First-principles data

Compound, Symmetry, Case, Method, Remark, Result
C2H4O2SSe, "Pc, no. 7", external pressure of 4.5 GPa, r2SCAN+D3(BJ), -, mean electron effective mass 0.83 electron masses
KZrS2, R-3m, -, DFT (LDA), -, density of states within about 0.2 eV of the Fermi level 0.409 states/eV per atom; mean Fermi velocity 5.114 10⁵ m/s; shear modulus (Hill average) 42.26 GPa; Young's modulus (Hill average) 105.1 GPa; elastic constant C11 130.2 GPa; elastic constant C12 33.72 GPa
TlKS, "Pnma, no. 62", -, hybrid DFT (HSE06), -, computed band gap 1.96 eV
NaAu3ZrTe4, P-42m, -, hybrid DFT (HSE06), -, formation energy -0.47 eV per atom
Ag2CdSnSSe3, "Amm2, no. 38", -, PET-OMAD-S (machine-learned potential), -, formation energy -0.25 eV per atom
Zn6InO8, "Fm-3m, no. 225", -, DFT (PBEsol), -, formation energy -1.16 eV per atom
BiRuO3, "Pm-3m, no. 221", -, revTPSS, -, volume 12.3 Å³ per atom
CuAlTe2 (copper aluminium ditelluride), "Pmm2, no. 25", -, hybrid DFT (HSE06), -, volume 27.6 Å³ per atom
TiIr2, Fd-3m, -, DFT (PBEsol), -, bulk modulus 273 GPa
VPd4Au3, Fmmm, -1% biaxial strain in the (001) plane, DFT (PBEsol), -, volume 15.1 Å³ per atom
V5CoSi2, "P-4m2, no. 115", -, DFT (r2SCAN), -, density of states within about 0.2 eV of the Fermi level 0.732 states/eV per atom; shear modulus (Hill average) 123.8 GPa; Young's modulus (Hill average) 312.3 GPa; elastic constant C11 365.7 GPa; elastic constant C12 154.0 GPa; elastic constant C13 113.7 GPa
Sc4S3, "Cmmm, no. 65", -, DFT (PBEsol), -, density of states within about 0.2 eV of the Fermi level 0.461 states/eV per atom
Lu2Nb2O7, "Fd-3m, no. 227", -, TASK, -, computed band gap 0.00 eV
InGaSe2, "P4/mmm, no. 123", -, DFT (r2SCAN), -, density 6.173 g/cm³; mean distance to the nearest neighbour 2.824 Å; lattice constant a 4.039 Å; lattice constant c 5.648 Å; mean distance from the Ga site to its 6 nearest neighbours 2.845 Å
Lu6TeO12, R-3, -, SevenNet-l3i5 (machine-learned potential), -, shear modulus (Hill average) 75.47 GPa; Young's modulus (Hill average) 195.3 GPa; elastic constant C11 251.8 GPa; elastic constant C12 120.4 GPa; elastic constant C13 99.76 GPa; elastic constant C33 276.5 GPa
FeCo9Pt2, "P3m1, no. 156", ε_biax = +3% in the (11-20) plane, DFT (PBEsol), -, strain normal to the (11-20) plane -1.907 %
GaVSe4, Pnc2, -, DFT (PBEsol), -, lattice constant a 6.408 Å; lattice constant b 5.278 Å; lattice constant c 7.175 Å; density 5.975 g/cm³; mean distance to the nearest neighbour 2.444 Å
MgSnTe2, "P4/nmm, no. 129", -, WC, doubtful: it includes the strain energy of another functional's geometry, formation energy -0.54 eV per atom
LiYPo2, R-3m, -, DFT (PBEsol), -, elastic constant C33 50.83 GPa; elastic constant C44 18.52 GPa; Poisson's ratio (Hill average) 0.253; longitudinal speed of sound in a polycrystal 2.897 km/s; transverse speed of sound in a polycrystal 1.665 km/s; elastic Debye temperature 178.1 K
ZrS2O6, P-3m1, -, r2SCAN+D3(BJ), doubtful, mean electron effective mass 1.12 electron masses
Nb3VCo2Si4, "C2, no. 5", -, DFT (PBEsol), -, bulk modulus 218 GPa
Hg5Se3Te2, "Imm2, no. 44", external pressure of 4 GPa, Stillinger-Weber (force field), -, volume 28.1 Å³ per atom
Cd5S3Te2, Imm2, -, Stillinger-Weber (force field), without LO-TO splitting, highest zone-center phonon frequency 365 cm⁻¹
Ir7In, "Fm-3m, no. 225", -, SG4, -, longitudinal speed of sound in a polycrystal 5.340 km/s; transverse speed of sound in a polycrystal 3.010 km/s; elastic Debye temperature 408.3 K